DFT results

Formula; Functional; Result
CrB(021)/WS2(0001) stack; r2SCAN+rVV10; "minimum atom–atom distance between film and substrate 2.21 Å; interface dipole potential 0.15 eV"
YbHg(111)/BaMg2P2(0001) stack; r2SCAN+rVV10; "minimum atom–atom distance between film and substrate 2.73 Å; interface dipole potential 0.87 eV"
Fm-3m YP(100) on Fd-3m Si(100); r2SCAN+rVV10; "minimum atom–atom distance between film and substrate 2.29 Å; interface dipole potential -0.58 eV"
C2/m TaSb2(20-1) on I41/amd ZrSiO4(110); r2SCAN+rVV10; "minimum atom–atom distance between film and substrate 2.16 Å; interface dipole potential 0.18 eV"
Fe(100)/PrOI(001) stack; r2SCAN+rVV10; "minimum atom–atom distance between film and substrate 3.48 Å; interface dipole potential 0.37 eV"
SiO2(001) (I-42d)/GaP(100) stack; r2SCAN+rVV10; minimum atom–atom distance between film and substrate 1.67 Å
TiSi2(010) (Cmcm)/SiO2(001) (P4_12_12) stack; r2SCAN+rVV10; "minimum atom–atom distance between film and substrate 1.90 Å; interface dipole potential -1.75 eV"
I4/m Ta4N5(100) on Pnma MoO3(100); r2SCAN+rVV10; "minimum atom–atom distance between film and substrate 1.80 Å; interface dipole potential -3.08 eV"
Yb(110)/La2Hf2O7(110) stack; r2SCAN+rVV10; "minimum atom–atom distance between film and substrate 2.16 Å; interface dipole potential 0.76 eV"
RuAl(100)/SiC2N4(100) stack; r2SCAN+rVV10; "minimum atom–atom distance between film and substrate 1.92 Å; interface dipole potential -1.89 eV"
Rh2P(111)/trigonal La2O3(0001) stack; r2SCAN+rVV10; "minimum atom–atom distance between film and substrate 2.15 Å; interface dipole potential 1.35 eV"
ZrSi(111)/Te(10-10) stack; r2SCAN+rVV10; "minimum atom–atom distance between film and substrate 2.49 Å; interface dipole potential -0.59 eV"